formula; space group; method; remark; direct absorption onset at α = 1 μm⁻¹ [eV]; calculated onset–gap separation (E_onset − E_gap) [eV]; direct absorption onset at α = 10 μm⁻¹ [eV]; direct optical absorption coefficient α at λ = 589 nm [per μm]; theoretical maximum power conversion efficiency of a 0.5 μm thick solar cell from direct absorption [%]
CeCs2HoSe4; P-3m1; r2SCAN+rVV10 shifted to the HSE06 gap; 4f levels left out; 2.98; 0.30; 5.04; 0.00; 3.2
C10H18Al2N2O12; C2; r2SCAN+rVV10 shifted to the HSE06 gap; -; 6.97; 0.35; 7.41; 0.00; 0.0
IOTb; P4/nmm; r2SCAN+rVV10 shifted to the HSE06 gap; 4f levels left out; 5.16; 0.66; 5.33; 0.00; 0.0
AuF6Ge; P-1; r2SCAN+rVV10 shifted to the HSE06 gap; -; 3.22; 0.04; 3.25; 0.00; 1.2
C8H5Cl2NO2S4; P-1; r2SCAN+rVV10 shifted to the HSE06 gap; -; 3.01; 0.04; 3.16; 0.00; 4.4
Ge2K2Se5; P21/m; r2SCAN+rVV10 shifted to the HSE06 gap; -; 3.08; 0.15; 3.34; 0.00; 3.8
CmOCl; P4/nmm; r2SCAN shifted to the HSE06 gap; -; 5.72; 0.39; 6.07; 0.00; 0.0
AlO8RbS2; C2/m; r2SCAN shifted to the HSE06 gap; -; 9.09; 1.37; 9.76; 0.00; 0.0
BaSr2Sc2O6; I4/mmm; r2SCAN shifted to the HSE06 gap; -; 4.07; 0.71; 5.56; 0.00; 0.1
C21H12ClN3O; P-1; r2SCAN+rVV10 shifted to the HSE06 gap; -; 3.10; 0.04; 3.21; 0.00; 3.3
CFO3Tl3; P63/m; r2SCAN shifted to the HSE06 gap; -; 4.00; 0.43; 4.23; 0.00; 0.0
CsRbY2Se4; P-6m2; r2SCAN+rVV10 shifted to the HSE06 gap; -; 3.55; 0.80; 3.63; 0.00; 0.8
B3I3O13Pb10; Cc; r2SCAN shifted to the HSE06 gap; -; 3.63; 0.33; 4.02; 0.00; 0.9
BCsO11S3; P21/c; r2SCAN shifted to the HSE06 gap; -; 8.53; 0.59; 9.15; 0.00; 0.0
Cl6CsInK2; R3; r2SCAN+rVV10 shifted to the HSE06 gap; -; 5.49; 0.21; 5.65; 0.00; 0.0
C7H13N3O3; P21; r2SCAN+rVV10 shifted to the HSE06 gap; -; 5.21; 0.00; 5.21; 0.00; 0.0
BiIO2Sr; Cmcm; r2SCAN shifted to the HSE06 gap+SOC; -; 3.92; 0.25; 4.40; 0.00; 0.1
Na2O13W4; C2/m; r2SCAN shifted to the HSE06 gap; -; 3.48; 0.93; 3.54; 0.00; 1.0
Cs4BrClF2; P2/m; r2SCAN+rVV10 shifted to the HSE06 gap; -; 6.04; 0.17; 6.64; 0.00; 0.0
C17H13NO4; P21; r2SCAN+rVV10 shifted to the HSE06 gap; -; 3.59; 0.05; 3.59; 0.00; 0.9
B4LuO12Sc3; P-1; r2SCAN shifted to the HSE06 gap; -; 6.42; 0.12; 6.92; 0.00; 0.0
K2S4TbTm; P2/m; r2SCAN+rVV10 shifted to the HSE06 gap; 4f levels left out; 3.90; 0.69; 4.01; 0.00; 0.2
AgBiW2O8; I-4; r2SCAN shifted to the HSE06 gap+SOC; -; 3.39; 0.14; 4.46; 0.00; 1.7
β-CdO4U; -; r2SCAN shifted to the HSE06 gap; -; 4.02; 0.16; 4.44; 0.00; 0.0
CaLa2O6V; P21/c; r2SCAN+U shifted to the HSE06 gap; -; 2.99; 0.29; 4.74; 0.00; 2.9
C24H24B2O6; P-1; r2SCAN+rVV10 shifted to the HSE06 gap; -; 3.92; 0.00; 3.92; 0.00; 0.1
Sb5O7I; P-62c; r2SCAN+rVV10 shifted to the HSE06 gap; -; 3.68; 0.21; 4.11; 0.00; 0.7
BaMnNa2O8P2; P-3m1; r2SCAN+U shifted to the HSE06 gap; -; 6.53; 1.11; 7.34; 0.00; 0.0
C2CsO6Pr; P-1; r2SCAN shifted to the HSE06 gap; 4f levels left out; 6.69; 0.22; 7.57; 0.00; 0.0
C12H11ClN4O4; P-1; r2SCAN+rVV10 shifted to the HSE06 gap; -; 3.01; 0.22; 3.99; 0.00; 4.0
F5KTl4; I4/m; r2SCAN shifted to the HSE06 gap; -; 4.15; 0.22; 4.22; 0.00; 0.0
RbSrPuCl6; P-31c; r2SCAN+rVV10 shifted to the HSE06 gap; -; 6.09; 2.38; 6.34; 0.00; 0.0